Calculated properties

trigonal ordered Sn0.375Si0.625C (P3m1), pressurized to 0.5 GPa by rev-vdW-DF2 → electronic density of states near the Fermi level (within about 0.4 eV) 0.188 states/eV per atom
trigonal Al6OsReU4 (P-3m1), +4.5% strain along [0001], no Poisson relaxation by r2SCAN → electronic density of states near the Fermi level (within about 0.4 eV) 0.873 states/eV per atom, degree of spin polarisation around EF 60.73 %, maximum local spin moment 2.435 Bohr magnetons